{"compound": "GeTaO4", "space_group": "Pnna", "method": "r2SCAN", "density [g/cm³]": 7.55, "energy above competing phases [meV/atom]": 77, "cohesive energy [eV/atom]": 6.27}
{"compound": "Cu3SiTe", "space_group": "P2/c", "method": "r2SCAN+rVV10", "density [g/cm³]": 6.88, "energy above competing phases [meV/atom]": 38, "cohesive energy [eV/atom]": 4.00, "states at Fermi level [per eV per atom]": 0.25}
{"compound": "CoBiSrSbO6", "space_group": "Pc", "method": "r2SCAN+U", "density [g/cm³]": 7.37, "energy above competing phases [meV/atom]": 21}
{"compound": "Ta4Si", "space_group": "Cmmm", "method": "r2SCAN", "density [g/cm³]": 14.69, "energy above competing phases [meV/atom]": 158, "cohesive energy [eV/atom]": 7.53, "states at Fermi level [per eV per atom]": 0.81}